* Be2P2Sr [P-3m1, No. 164]: BEEF-vdW calculated band gap 0.78 eV
* K3TaO8 [I-42m]: DFT-LDA calculated band gap 3.42 eV
* barium diselenide [I4/mmm, No. 139]: AM05 (remark: doubtful: it relaxed to a cell whose proportions differ from the given one's by over 8%) calculated band gap 1.09 eV
* Ag3AuLa2 [Pmm2, No. 25], under 1 GPa: HSE06 hybrid DFT calculated band gap 0.00 eV
* GeNb6Pt [Pm-3, No. 200]: HSE06 hybrid DFT calculated band gap 0.00 eV
* silicon diselenide [I-42d, No. 122]: DD-RSH-CAM calculated band gap 3.72 eV; vs measured: SiSe2 (phase not stated): band gap = 2.4 eV
* BaCdO4Sn [Pmc2_1, No. 26]: HSE06 hybrid DFT calculated band gap 3.07 eV
* MgS5Zn4 [I-4, No. 82]: HSE12s calculated band gap 3.75 eV